Calculated properties

crystal; system; functional; remark; ν_anh (Morse estimate) [cm⁻¹]
OH-terminated α-cristobalite SiO2(101) with 4.9 single Si-OH groups per nm²; band of the O-H stretch of weakly hydrogen-bonded OH bonded to Si (one mode per cell) at the reacting site after the step O-H* + Si(nPr)(OMe)3 → O-Si(OMe)3* + C3H8, lateral cell size 1.6 nm²; r2SCAN+rVV10; "such values missed their lab check in r2SCAN+rVV10; the product may have lower forms; rough for a hydrogen-bonded group"; 3530